Relaxed structures from a DFT study of Si on Zn's site in MgZnSe2 (P-4m2)

They can include metastable forms and reference structures, such as a clean host or a free molecule. Learned potentials proposed many of the starting structures, and made any amorphous part.

A periodic cell (Mg12Se24SiZn11, charge +1, net moment 1 μB), relaxed in r2SCAN+rVV10:
48
Lattice="-4.0806 -8.1612 -5.8158 4.0806 -8.1612 5.8158 -8.1612 4.0806 5.8158" pbc="T T T"
Zn -6.197 -6.123 -2.844
Se -2.038 -12.245 -1.512
Se -6.122 -8.173 -1.514
Se -2.034 -8.141 -1.546
Se -6.11 -4.067 -1.52
Se -2.031 -4.1 -1.542
Mg -4.076 -12.227 0.007
Mg -8.149 -8.169 0.029
Mg -4.106 -8.152 0.025
Mg -8.153 -4.105 -0.005
Mg -4.098 -4.105 0.032
Se -0.032 -14.284 1.547
Se -4.073 -10.19 1.519
Se -0.01 -10.2 1.527
Se -8.141 -6.117 1.541
Se -4.062 -6.133 1.55
Se -4.04 -2.042 1.525
Se 0.013 -2.042 1.527
Se 0.005 -6.127 1.552
Se -8.104 -2.034 1.551
Zn -6.106 -10.199 2.899
Zn -2.054 -10.186 2.907
Zn -10.186 -6.182 2.87
Zn -6.102 -6.138 2.923
Zn -2.029 -6.119 2.947
Zn -2.019 -2.06 2.929
Si -10.188 -2.043 2.897
Zn -6.017 -2.041 2.969
Se -6.109 -12.227 4.301
Se -6.109 -8.176 4.306
Se -2.023 -8.168 4.299
Se 2.044 -8.16 4.293
Se -6.103 -4.092 4.303
Se -2.033 -4.081 4.314
Se -6.102 0.012 4.3
Mg 0.011 -8.153 5.822
Mg -8.156 -8.137 5.8
Mg -4.062 -8.133 5.801
Mg -8.119 -4.067 5.84
Mg -4.066 -4.081 5.839
Mg -8.117 -0.018 5.846
Mg -8.156 4.052 5.797
Se -0.005 -6.112 7.347
Se -4.071 -6.128 7.356
Se -4.07 -2.045 7.358
Zn -6.121 -6.068 8.675
Zn -2.033 -6.103 8.735
Zn -6.104 -2.037 8.724

A periodic cell (Mg12Se24SiZn11, charge +2), relaxed in HSE06 with forces of up to 0.10 eV/Å left:
48
Lattice="-4.0806 -8.1612 -5.8158 4.0806 -8.1612 5.8158 -8.1612 4.0806 5.8158" pbc="T T T"
Si -2.047 -6.106 -2.916
Zn -6.198 -6.097 -2.806
Se -6.122 -8.171 -1.551
Se -2.046 -8.029 -1.641
Se -2.045 -4.19 -1.626
Se -2.025 -12.214 -1.511
Se -6.131 -4.033 -1.512
Mg -4.089 -12.213 -0.019
Mg -4.133 -8.116 0
Mg -8.197 -4.105 -0.033
Mg -4.129 -4.116 0.021
Se -4.055 -10.165 1.476
Se -0.031 -10.163 1.517
Se -8.15 -6.108 1.5
Se -4.069 -6.12 1.533
Se -4.114 -2.051 1.492
Se -0.044 -2.051 1.486
Se 0.121 -14.268 1.601
Se -0.014 -6.11 1.563
Se -8.298 -2.025 1.605
Zn -6.107 -10.176 2.842
Zn -10.211 -6.22 2.776
Zn -2.075 -10.154 2.913
Zn -6.114 -6.127 2.895
Zn -2.083 -2.065 2.898
Zn -2.055 -6.118 2.954
Zn -6.054 -2.046 2.996
Se -6.104 -12.21 4.244
Se -6.121 -8.164 4.264
Se -2.052 -8.162 4.33
Se 2.055 -8.162 4.315
Se -6.134 -4.095 4.29
Se -2.05 -4.069 4.295
Se -6.114 0.023 4.271
Mg 0 -8.152 5.817
Mg -8.123 -8.084 5.785
Mg -4.117 -8.097 5.784
Mg -4.08 -4.061 5.812
Mg -8.129 -4.02 5.837
Mg -8.111 -0.044 5.824
Mg -4.072 -0.004 5.804
Mg -8.108 4.043 5.77
Se -4.049 -6.109 7.334
Se 0.054 -6.098 7.313
Se -4.091 -2.028 7.33
Zn -6.107 -6.003 8.606
Zn -1.987 -6.098 8.698
Zn -6.105 -2.03 8.729

A periodic cell (Mg12Se24SiZn11, charge +1, net moment 1 μB), relaxed in HSE06:
48
Lattice="-4.0806 -8.1612 -5.8158 4.0806 -8.1612 5.8158 -8.1612 4.0806 5.8158" pbc="T T T"
Zn -6.151 -6.104 -2.865
Si -2.036 -6.108 -2.864
Se -2.05 -8.197 -1.576
Se -2.052 -4.019 -1.565
Se -2.032 -12.251 -1.513
Se -6.119 -8.159 -1.541
Se -6.124 -4.053 -1.522
Mg -4.107 -8.156 0.002
Mg -8.178 -4.095 -0.024
Mg -4.106 -4.07 0.013
Se -4.077 -10.19 1.506
Se -0.01 -10.181 1.514
Se -8.151 -6.118 1.5
Se -4.068 -6.115 1.503
Se -0.009 -6.112 1.507
Se -8.223 -2.025 1.545
Se -4.103 -2.027 1.514
Se -0.014 -2.035 1.507
Se 0.07 -14.268 1.553
Zn -10.198 -6.21 2.841
Zn -6.126 -10.188 2.874
Zn -2.053 -10.173 2.901
Zn -6.11 -6.12 2.886
Zn -2.039 -6.113 2.909
Zn -2.056 -2.044 2.896
Zn -6.094 -2.033 2.953
Se -6.115 -12.221 4.271
Se -6.119 -8.156 4.272
Se -2.046 -8.152 4.3
Se 2.047 -8.123 4.309
Se -6.13 -4.085 4.28
Se -2.043 -4.072 4.28
Se -6.128 0.021 4.281
Mg -8.137 -8.117 5.792
Mg -4.097 -8.114 5.791
Mg -0.005 -8.145 5.813
Mg -8.152 -4.065 5.813
Mg -4.08 -4.064 5.799
Mg -0.007 -4.065 5.803
Mg -8.148 0.004 5.815
Mg -4.079 0.001 5.797
Se -4.07 -6.1 7.328
Se 0.023 -6.104 7.33
Se -4.088 -2.03 7.32
Zn -2.022 -6.102 8.707
Zn -6.116 -6.007 8.668
Zn -6.118 -2.027 8.708
Mg -4.053 -4.096 11.607

A periodic cell (Mg12Se24SiZn11), relaxed in HSE06:
48
Lattice="-4.0806 -8.1612 -5.8158 4.0806 -8.1612 5.8158 -8.1612 4.0806 5.8158" pbc="T T T"
Mg -4.052 -8.175 -5.757
Zn -2.045 -10.151 -2.807
Zn -6.167 -6.142 -2.808
Se -2.04 -8.076 -1.617
Se -2.027 -4.064 -1.558
Se -2.024 -12.258 -1.51
Se -6.107 -8.21 -1.495
Se -6.166 -4.07 -1.485
Mg -3.975 -8.225 -0.063
Mg -0.099 -8.21 -0.065
Mg -8.141 -8.187 0.026
Mg -8.213 -4.104 0.045
Mg -4.114 -4.148 -0.01
Se -4.088 -10.234 1.514
Se -4.065 -6.18 1.489
Se 0.001 -6.176 1.504
Se -8.186 -6.147 1.528
Se -4.085 -2.094 1.507
Se 0.009 -2.085 1.519
Se 0.009 -14.278 1.619
Se -0.01 -10.188 1.562
Se -8.181 -2.061 1.614
Zn -6.133 -10.226 2.872
Zn -2.066 -10.192 2.911
Zn 2.045 -10.066 2.933
Zn -6.116 -6.139 2.854
Zn -2.036 -6.139 2.893
Zn 2.032 -6.106 2.905
Zn -2.03 -2.067 2.897
Zn -6.066 -2.089 2.984
Se -6.135 -8.186 4.227
Se -6.135 -12.238 4.314
Se -2.063 -8.163 4.317
Se -6.129 -4.142 4.314
Se -2.031 -4.107 4.292
Se -6.094 -0.018 4.299
Se 2.051 -8.1 4.365
Mg -4.135 -8.172 5.806
Mg -0.027 -8.184 5.841
Mg -8.133 -8.142 5.816
Mg -4.074 -4.125 5.808
Mg 0.017 -4.109 5.813
Mg -8.113 -0.052 5.826
Se -4.1 -2.086 7.322
Se -4.058 -6.142 7.369
Se 0.015 -6.139 7.359
Si -6.116 -8.915 7.809
Zn -2.019 -6.119 8.744

A periodic cell (Mg12Se24SiZn11, charge -1, net moment 1 μB), relaxed in HSE06:
48
Lattice="-4.0806 -8.1612 -5.8158 4.0806 -8.1612 5.8158 -8.1612 4.0806 5.8158" pbc="T T T"
Zn -6.288 -6.188 -2.856
Zn -1.996 -10.138 -2.784
Se -2.026 -8.038 -1.633
Se -1.947 -12.227 -1.478
Se -6.122 -8.21 -1.466
Se -6.142 -4.102 -1.546
Se -2.045 -3.95 -1.517
Mg -3.965 -8.187 -0.073
Mg -0.079 -8.176 -0.083
Mg -4.01 -12.267 0
Mg -8.158 -8.18 0.047
Mg -8.15 -4.1 0.01
Mg -4.099 -4.093 -0.025
Mg -0.005 -4.109 0.004
Mg -0.067 -0.05 0.013
Se -0.301 -14.351 1.479
Se -4.099 -10.213 1.498
Se -0.052 -10.162 1.523
Se 0.008 -6.152 1.503
Se -8.159 -6.128 1.523
Se -4.046 -6.139 1.475
Se -7.851 -2.089 1.482
Se -3.964 -2.058 1.517
Se 0.084 -2.079 1.532
Si -10.21 -1.213 2.167
Zn -6.091 -6.11 2.846
Zn -6.133 -10.22 2.88
Zn -2.082 -10.177 2.92
Zn 1.974 -10.095 2.896
Zn -2.024 -6.147 2.903
Zn 2.029 -6.065 2.935
Zn -1.939 -2.055 2.909
Zn -5.94 -2.081 2.969
Se -6.126 -8.16 4.2
Se -6.15 -12.222 4.345
Se -2.137 -8.15 4.33
Se 1.976 -8.101 4.31
Se -6.085 -4.126 4.326
Se -1.989 -4.103 4.302
Se -6.107 -0.02 4.328
Mg -0.075 -8.172 5.826
Mg -4.036 -4.116 5.817
Mg -8.015 -8.192 5.915
Mg -4.235 -8.196 5.901
Se -4.103 -2.079 7.334
Se -4.116 -6.113 7.372
Se -0.128 -6.132 7.355
Zn -2.114 -6.115 8.781

A periodic cell (Mg12Se24SiZn11, charge -2), relaxed in HSE06:
48
Lattice="-4.0806 -8.1612 -5.8158 4.0806 -8.1612 5.8158 -8.1612 4.0806 5.8158" pbc="T T T"
Zn -6.266 -6.216 -2.884
Zn -1.963 -10.212 -2.723
Se -2.017 -8.113 -1.609
Se -6.138 -4.117 -1.588
Se -6.123 -8.219 -1.452
Se -2.065 -3.82 -1.488
Se -1.835 -12.253 -1.401
Mg -3.957 -8.196 -0.07
Mg -0.073 -8.18 -0.073
Mg -3.954 -12.287 -0.011
Mg -8.145 -4.111 -0.039
Mg -0.053 -4.084 0.006
Mg -4.108 -4.024 -0.039
Mg -0.1 -0.074 0.009
Se -7.693 -2.105 1.335
Se -0.334 -14.38 1.43
Se -4.02 -6.104 1.429
Se -4.104 -10.228 1.483
Se -0.083 -10.134 1.538
Se -8.181 -6.124 1.488
Se 0.013 -6.137 1.5
Se 0.123 -2.083 1.557
Se -3.951 -2.029 1.557
Si -10.159 -1.407 2.275
Zn -6.154 -10.222 2.841
Zn -6.086 -6.079 2.766
Zn -2.108 -10.137 2.946
Zn 1.952 -10.045 2.889
Zn -2.025 -6.182 2.907
Zn -1.909 -2.056 2.909
Zn 2.026 -6.029 2.963
Zn -5.956 -2.077 2.978
Se -6.132 -8.127 4.08
Se -6.176 -12.208 4.338
Se 1.935 -8.062 4.318
Se -6.08 -4.137 4.315
Se -1.953 -4.115 4.294
Se -6.139 -0.009 4.332
Se -2.246 -8.131 4.376
Mg -0.141 -8.18 5.814
Mg -4.017 -4.117 5.788
Mg -4.097 -0.02 5.848
Mg -4.483 -8.209 6.021
Mg -7.763 -8.213 6.057
Se -4.134 -2.084 7.308
Se -4.124 -6.066 7.38
Se -0.136 -6.143 7.356
Zn -2.124 -6.101 8.776

A periodic cell (Mg12Se24SiZn11, charge +2), relaxed in DD-RSH-CAM with forces of up to 0.17 eV/Å left:
48
Lattice="-4.0806 -8.1612 -5.8158 4.0806 -8.1612 5.8158 -8.1612 4.0806 5.8158" pbc="T T T"
Zn -6.188 -6.094 -2.803
Se -2.05 -8 -1.645
Se -2.048 -4.227 -1.639
Se -2.02 -12.208 -1.491
Se -6.122 -8.173 -1.534
Se -6.139 -4.025 -1.489
Mg -4.086 -12.213 -0.017
Mg -4.128 -8.11 -0.005
Mg -8.207 -4.101 -0.021
Mg -4.123 -4.122 0.013
Se -4.056 -10.16 1.457
Se -0.026 -10.161 1.488
Se -8.151 -6.11 1.485
Se -4.067 -6.12 1.519
Se -0.009 -6.111 1.543
Se -4.116 -2.057 1.468
Se -0.044 -2.058 1.464
Se 0.145 -14.265 1.608
Se -8.312 -2.022 1.614
Zn -6.112 -10.179 2.84
Zn -10.214 -6.208 2.781
Zn -2.068 -10.152 2.904
Zn -6.116 -6.125 2.898
Zn -2.082 -2.066 2.894
Si -10.205 -2.032 2.89
Zn -2.049 -6.122 2.952
Zn -6.053 -2.043 2.997
Se -6.105 -12.211 4.261
Se -6.122 -8.167 4.28
Se 2.061 -8.164 4.337
Se -6.135 -4.094 4.308
Se -2.048 -4.07 4.311
Se -6.119 0.028 4.288
Se -2.061 -8.166 4.354
Mg 0 -8.152 5.818
Mg -8.118 -8.091 5.79
Mg -4.127 -8.099 5.796
Mg -4.08 -4.062 5.812
Mg -8.135 -4.015 5.826
Mg -8.119 -0.05 5.815
Mg -4.077 -0.004 5.803
Mg -8.101 4.046 5.779
Se -4.054 -6.108 7.322
Se 0.063 -6.098 7.298
Se -4.094 -2.028 7.31
Zn -6.114 -6.012 8.615
Zn -1.988 -6.097 8.694
Zn -6.103 -2.028 8.734

A periodic cell (Mg12Se24SiZn11, charge +1, net moment 1 μB), relaxed in DD-RSH-CAM:
48
Lattice="-4.0806 -8.1612 -5.8158 4.0806 -8.1612 5.8158 -8.1612 4.0806 5.8158" pbc="T T T"
Zn -6.144 -6.103 -2.868
Si -2.036 -6.108 -2.872
Se -2.05 -8.175 -1.569
Se -2.053 -4.041 -1.558
Se -2.029 -12.246 -1.498
Se -6.119 -8.157 -1.528
Se -6.126 -4.053 -1.505
Mg -4.105 -8.154 -0.002
Mg -12.212 -4.093 -0.02
Mg -8.179 -4.092 -0.019
Mg -4.105 -4.071 0.01
Se 0.085 -14.268 1.548
Se -4.076 -10.189 1.489
Se -0.011 -10.18 1.498
Se -8.151 -6.117 1.486
Se -4.066 -6.115 1.486
Se -0.011 -6.112 1.491
Se -8.238 -2.026 1.54
Se -4.105 -2.028 1.498
Se -0.015 -2.037 1.491
Zn -10.198 -6.2 2.843
Zn -6.125 -10.188 2.873
Zn -2.054 -10.174 2.902
Zn -6.109 -6.12 2.886
Zn -2.04 -6.115 2.911
Zn -6.1 -2.032 2.948
Zn -2.057 -2.043 2.895
Se -6.115 -12.22 4.288
Se -6.119 -8.157 4.288
Se -2.048 -8.154 4.318
Se 2.049 -8.128 4.324
Se -6.13 -4.084 4.294
Se -2.042 -4.071 4.295
Se -6.127 0.021 4.295
Mg -8.135 -8.12 5.797
Mg -4.099 -8.118 5.796
Mg -0.004 -8.146 5.814
Mg -8.153 -4.064 5.809
Mg -4.079 -4.065 5.798
Mg -0.006 -4.066 5.804
Mg -8.15 0.003 5.811
Mg -4.078 0.002 5.797
Se -4.071 -6.101 7.314
Se 0.026 -6.104 7.316
Se -4.089 -2.03 7.305
Zn -2.022 -6.101 8.706
Zn -6.117 -6.017 8.67
Zn -6.12 -2.027 8.71

A periodic cell (Mg12Se24SiZn11), relaxed in DD-RSH-CAM:
48
Lattice="-4.0806 -8.1612 -5.8158 4.0806 -8.1612 5.8158 -8.1612 4.0806 5.8158" pbc="T T T"
Mg -4.05 -8.174 -5.753
Zn -2.046 -10.144 -2.81
Zn -6.156 -6.14 -2.808
Se -2.04 -8.058 -1.612
Se -2.028 -4.084 -1.559
Se -2.024 -12.254 -1.496
Se -6.106 -8.209 -1.482
Se -6.167 -4.069 -1.468
Mg -3.974 -8.221 -0.066
Mg -0.101 -8.206 -0.067
Mg -8.142 -8.187 0.025
Mg -8.215 -4.103 0.048
Mg -4.108 -4.15 -0.016
Se -4.088 -10.233 1.497
Se -0.009 -10.187 1.547
Se -4.066 -6.178 1.473
Se 0 -6.173 1.488
Se -8.186 -6.147 1.514
Se -4.089 -2.097 1.491
Se 0.008 -2.088 1.502
Se 0.03 -14.28 1.613
Se -8.201 -2.061 1.607
Zn -6.133 -10.226 2.872
Zn -2.067 -10.193 2.912
Zn 2.045 -10.071 2.935
Zn -6.115 -6.139 2.856
Zn -2.036 -6.14 2.893
Zn 2.031 -6.107 2.906
Zn -2.032 -2.067 2.896
Zn -6.075 -2.088 2.981
Se -6.135 -8.188 4.247
Se -6.135 -12.237 4.33
Se -2.063 -8.164 4.333
Se -6.129 -4.141 4.329
Se -2.03 -4.107 4.306
Se -6.096 -0.018 4.312
Se 2.052 -8.101 4.383
Mg -4.132 -8.172 5.81
Mg -0.027 -8.185 5.842
Mg -8.135 -8.143 5.82
Mg -4.074 -4.126 5.808
Mg 0.018 -4.11 5.814
Mg -8.119 -0.054 5.819
Se 0.022 -6.14 7.347
Se -4.1 -2.086 7.307
Se -4.057 -6.141 7.356
Si -6.116 -8.92 7.816
Zn -2.017 -6.119 8.744

A periodic cell (Mg12Se24SiZn11, charge -1, net moment 1 μB), relaxed in DD-RSH-CAM:
48
Lattice="-4.0806 -8.1612 -5.8158 4.0806 -8.1612 5.8158 -8.1612 4.0806 5.8158" pbc="T T T"
Zn -6.277 -6.187 -2.856
Zn -1.997 -10.131 -2.788
Se -2.027 -8.026 -1.621
Se -1.949 -12.223 -1.466
Se -6.121 -8.211 -1.452
Se -6.142 -4.102 -1.53
Se -2.044 -3.965 -1.506
Mg -3.965 -8.183 -0.074
Mg -0.08 -8.172 -0.084
Mg -4.01 -12.267 0.001
Mg -8.158 -8.18 0.046
Mg -8.151 -4.1 0.012
Mg -4.096 -4.095 -0.027
Mg -0.006 -4.112 0.001
Mg -0.066 -0.05 0.014
Se -0.284 -14.352 1.469
Se -4.098 -10.211 1.482
Se -0.054 -10.159 1.506
Se 0.008 -6.151 1.489
Se -8.159 -6.13 1.509
Se -4.047 -6.138 1.461
Se -7.869 -2.09 1.471
Se -3.969 -2.059 1.502
Se 0.084 -2.082 1.516
Si -10.21 -1.212 2.176
Zn -6.091 -6.11 2.848
Zn -6.132 -10.222 2.88
Zn -2.083 -10.177 2.921
Zn 1.974 -10.105 2.895
Zn -2.025 -6.147 2.903
Zn 2.029 -6.067 2.936
Zn -1.941 -2.054 2.908
Zn -5.951 -2.08 2.967
Se -6.127 -8.161 4.217
Se -2.136 -8.149 4.345
Se 1.976 -8.107 4.323
Se -6.086 -4.125 4.34
Se -1.988 -4.102 4.316
Se -6.107 -0.019 4.342
Se -6.15 -12.222 4.361
Mg -0.074 -8.172 5.826
Mg -4.036 -4.116 5.815
Mg -8.019 -8.191 5.917
Mg -4.233 -8.195 5.902
Se -0.122 -6.133 7.342
Se -4.103 -2.08 7.32
Se -4.114 -6.112 7.356
Zn -2.112 -6.115 8.781

A periodic cell (Mg12Se24SiZn11, charge -2), relaxed in DD-RSH-CAM:
48
Lattice="-4.0806 -8.1612 -5.8158 4.0806 -8.1612 5.8158 -8.1612 4.0806 5.8158" pbc="T T T"
Zn -6.255 -6.216 -2.885
Zn -1.964 -10.208 -2.729
Se -2.019 -8.111 -1.59
Se -6.137 -4.118 -1.574
Se -2.063 -3.833 -1.477
Se -1.836 -12.249 -1.387
Se -6.123 -8.219 -1.438
Mg -3.959 -8.193 -0.069
Mg -0.072 -8.175 -0.073
Mg -3.953 -12.287 -0.009
Mg -8.147 -4.11 -0.037
Mg -0.054 -4.088 0.003
Mg -4.105 -4.026 -0.042
Mg -0.099 -0.072 0.011
Se -7.71 -2.105 1.325
Se -0.318 -14.38 1.421
Se -4.021 -6.102 1.416
Se -4.104 -10.228 1.469
Se -0.088 -10.129 1.523
Se -8.18 -6.126 1.474
Se 0.013 -6.135 1.488
Se 0.123 -2.085 1.54
Se -3.956 -2.029 1.544
Si -10.158 -1.404 2.278
Zn -6.154 -10.225 2.842
Zn -6.086 -6.076 2.767
Zn -2.109 -10.138 2.948
Zn 1.952 -10.059 2.882
Zn -2.026 -6.182 2.906
Zn -1.91 -2.055 2.908
Zn 2.026 -6.03 2.964
Zn -5.966 -2.076 2.975
Se -6.134 -8.127 4.091
Se 1.934 -8.072 4.328
Se -6.08 -4.135 4.33
Se -1.951 -4.114 4.307
Se -6.139 -0.009 4.345
Se -6.176 -12.209 4.353
Se -2.245 -8.129 4.391
Mg -0.141 -8.18 5.814
Mg -4.016 -4.115 5.786
Mg -4.097 -0.021 5.847
Mg -4.484 -8.206 6.022
Mg -7.764 -8.209 6.06
Se -0.131 -6.143 7.344
Se -4.133 -2.084 7.294
Se -4.119 -6.061 7.363
Zn -2.122 -6.102 8.776

A periodic cell (Mg12Se24SiZn11, charge +1, net moment 1 μB), relaxed in HSE06:
48
Lattice="-4.0806 -8.1612 -5.8158 4.0806 -8.1612 5.8158 -8.1612 4.0806 5.8158" pbc="T T T"
Zn -6.195 -6.124 -2.849
Se -2.032 -8.129 -1.552
Se -2.037 -12.241 -1.501
Se -6.119 -8.172 -1.509
Se -6.108 -4.068 -1.513
Se -2.029 -4.113 -1.546
Mg -4.077 -12.226 0.008
Mg -8.15 -8.169 0.029
Mg -4.105 -8.151 0.024
Mg -8.155 -4.103 -0.005
Mg -4.097 -4.107 0.031
Se -0.022 -14.286 1.549
Se -4.067 -10.188 1.512
Se -0.009 -10.2 1.518
Se -8.135 -6.113 1.537
Se -4.064 -6.132 1.543
Se 0.006 -6.127 1.546
Se -4.043 -2.048 1.515
Se 0.008 -2.041 1.518
Se -8.114 -2.037 1.554
Zn -6.103 -10.196 2.899
Zn -2.048 -10.185 2.911
Zn -10.187 -6.181 2.864
Zn -6.099 -6.137 2.928
Zn -2.03 -6.118 2.943
Zn -2.023 -2.06 2.928
Si -10.188 -2.043 2.894
Zn -6.021 -2.043 2.967
Se -6.11 -12.225 4.306
Se -6.111 -8.176 4.313
Se -2.025 -8.165 4.308
Se 2.043 -8.159 4.307
Se -6.107 -4.093 4.309
Se -2.035 -4.082 4.319
Se -6.104 0.012 4.305
Mg 0.009 -8.156 5.825
Mg -8.154 -8.139 5.802
Mg -4.065 -8.138 5.804
Mg -8.119 -4.066 5.84
Mg -4.068 -4.082 5.839
Mg -8.116 -0.019 5.846
Mg -8.154 4.054 5.799
Se -0.005 -6.112 7.338
Se -4.07 -6.132 7.35
Se -4.069 -2.046 7.353
Zn -6.121 -6.065 8.676
Zn -2.032 -6.103 8.735
Zn -6.104 -2.036 8.728

A periodic cell (Mg12Se24SiZn11, charge +1, net moment 1 μB), relaxed in DD-RSH-CAM:
48
Lattice="-4.0806 -8.1612 -5.8158 4.0806 -8.1612 5.8158 -8.1612 4.0806 5.8158" pbc="T T T"
Zn -6.188 -6.121 -2.85
Se -2.035 -12.239 -1.485
Se -6.119 -8.171 -1.498
Se -2.032 -8.115 -1.547
Se -6.111 -4.063 -1.5
Se -2.03 -4.124 -1.539
Mg -4.077 -12.227 0.007
Mg -8.149 -8.169 0.028
Mg -4.105 -8.149 0.021
Mg -8.155 -4.102 -0.003
Mg -4.098 -4.106 0.027
Se -0.006 -14.286 1.545
Se -4.067 -10.188 1.492
Se -0.01 -10.198 1.502
Se -8.136 -6.113 1.524
Se -4.063 -6.129 1.524
Se 0.005 -6.126 1.532
Se -8.129 -2.037 1.548
Se -4.049 -2.049 1.497
Se 0.004 -2.043 1.502
Zn -6.103 -10.196 2.896
Zn -2.05 -10.181 2.91
Zn -10.19 -6.177 2.866
Zn -6.098 -6.138 2.926
Zn -2.032 -6.124 2.947
Zn -2.026 -2.06 2.926
Si -10.188 -2.042 2.894
Zn -6.028 -2.043 2.964
Se -6.109 -12.225 4.319
Se -6.112 -8.177 4.327
Se -2.024 -8.168 4.333
Se 2.045 -8.161 4.322
Se -6.108 -4.093 4.32
Se -2.036 -4.083 4.33
Se -6.104 0.012 4.316
Mg 0.011 -8.155 5.827
Mg -8.152 -8.141 5.806
Mg -4.069 -8.139 5.807
Mg -8.119 -4.064 5.838
Mg -4.069 -4.084 5.838
Mg -8.116 -0.02 5.843
Mg -8.151 4.055 5.801
Se -4.068 -6.132 7.337
Se 0 -6.113 7.323
Se -4.071 -2.048 7.338
Zn -6.121 -6.069 8.677
Zn -2.029 -6.102 8.734
Zn -6.104 -2.035 8.729
